Computed values

## Cu3BiS4 (P-43m)
LDA results
lowest Γ-point phonon frequency excluding acoustic modes (imaginary reported as negative): 50.27 cm^-1

## InTiLa2O6 (R-3, no. 148)
HSE06 results
lowest Γ-point phonon frequency excluding acoustic modes (imaginary reported as negative): 25.11 cm^-1

## MgCdSc8Zr2 (I4/mmm), +1.6% biaxial strain in the (110) plane
PET-OMat-S (machine-learned potential) results
lowest Γ-point phonon frequency excluding acoustic modes (imaginary reported as negative): 64.41 cm^-1

## Al2B3N5 (Imm2), at 9 GPa
PBEsol results
lowest Γ-point phonon frequency excluding acoustic modes (imaginary reported as negative): 244.2 cm^-1
lattice thermal conductivity at room temperature, averaged over x, y and z: 129.7 W m⁻¹ K⁻¹
Tr(κL)/3 at room temperature with zero isotopic mass variance: 134.9 W m⁻¹ K⁻¹

## InCu3 (I4/mmm, no. 139)
MACE-MPA-0 (machine-learned potential) results
lowest Γ-point phonon frequency excluding acoustic modes (imaginary reported as negative): 90.53 cm^-1

## magnesium telluride (P42/mnm, no. 136)
r2SCAN results
lowest Γ-point phonon frequency excluding acoustic modes (imaginary reported as negative): 15.30 cm^-1

## BaAs2B2O7 (R32, no. 155), constrained to the BaSb2B2O7 lattice
PBEsol results
lowest Γ-point phonon frequency excluding acoustic modes (imaginary reported as negative): 60.52 cm^-1
mean electronic dielectric constant ε∞: 3.583
orientationally averaged refractive index in the long-wavelength limit: 1.893
birefringence (ne − no): -0.148

## LuRb3Cl6 (R-3, no. 148)
HISS results
lowest Γ-point phonon frequency excluding acoustic modes (imaginary reported as negative): 48.47 cm^-1

## PbBeS2 (Pmc21, no. 26)
vdW-DF3-opt1 results
lowest Γ-point phonon frequency excluding acoustic modes (imaginary reported as negative): 36.73 cm^-1

## Al5N2As3 (R3m, no. 160)
r2SCAN results
lowest Γ-point phonon frequency excluding acoustic modes (imaginary reported as negative): 58.10 cm^-1

## SrLaAg2Sb2 (P-3m1), on the lattice of SrLaPd2Sb2
SevenNet-l3i5 (machine-learned potential) results
lowest Γ-point phonon frequency excluding acoustic modes (imaginary reported as negative): 57.18 cm^-1

## CuScSe2 (R-3m, no. 166)
PET-MAD-S 1.6 (machine-learned potential) results
lowest Γ-point phonon frequency excluding acoustic modes (imaginary reported as negative): 61.01 cm^-1

## TiZrBa2O6 (Fm-3m, no. 225), +1.5% uniaxial strain parallel to [111]
r2SCAN results
lowest Γ-point phonon frequency excluding acoustic modes (imaginary reported as negative): 90.00 cm^-1
mean electronic dielectric constant ε∞: 5.134
orientationally averaged refractive index in the long-wavelength limit: 2.266
birefringence (ne − no): 0.012

## AuNi2Pt3 (P4/mmm, no. 123)
EAM (force field) results
lowest Γ-point phonon frequency excluding acoustic modes (imaginary reported as negative): 52.22 cm^-1

## SnBaLi2Te2Se2 (Fmm2, no. 42), constrained to the Li2SrSnTe2Se2 lattice
r2SCAN results
lowest Γ-point phonon frequency excluding acoustic modes (imaginary reported as negative): 51.92 cm^-1
mean electronic dielectric constant ε∞: 6.176
orientationally averaged refractive index in the long-wavelength limit: 2.485

## selenium monosulfide (P1, no. 1), (010) in-plane biaxial strain of +1.5%
HSE06+D3 results
lowest Γ-point phonon frequency excluding acoustic modes (imaginary reported as negative): 52.46 cm^-1

## Pt2SnS2Se4 (C2, no. 5)
HSE06+D3(BJ) results
lowest Γ-point phonon frequency excluding acoustic modes (imaginary reported as negative): 71.77 cm^-1

## AlB2P2As (Imm2, no. 44), (100) in-plane biaxial strain of +0.5%
r2SCAN results
lowest Γ-point phonon frequency excluding acoustic modes (imaginary reported as negative): 128.6 cm^-1

## CsRbSr2Bi2 (P4mm)
PET-MAD-S 1.6 (machine-learned potential) results
lowest Γ-point phonon frequency excluding acoustic modes (imaginary reported as negative): 35.24 cm^-1

## FeCr3Mo2 (R-3m, no. 166), -1.5% uniaxial strain parallel to [11-20]
PBEsol results
lowest Γ-point phonon frequency excluding acoustic modes (imaginary reported as negative): 134.3 cm^-1

## Sn3Ti2S7Se3 (P3m1, no. 156)
PET-OMAD-S+D3(BJ) (machine-learned potential) results
lowest Γ-point phonon frequency excluding acoustic modes (imaginary reported as negative): 20.67 cm^-1

## Pt3Au2Cu (P-3m1), -1.5% uniaxial strain along [1-100]
r2SCAN results
lowest Γ-point phonon frequency excluding acoustic modes (imaginary reported as negative): 25.72 cm^-1

## Sb4O2S2TeSe (Cm, no. 8)
PET-OMat-S+D3(BJ) (machine-learned potential) results
lowest Γ-point phonon frequency excluding acoustic modes (imaginary reported as negative): 41.63 cm^-1

## wolframite-type indium orthoniobate, [100]–[010] shear strain: +1.5%
PBEsol results
lowest Γ-point phonon frequency excluding acoustic modes (imaginary reported as negative): 114.6 cm^-1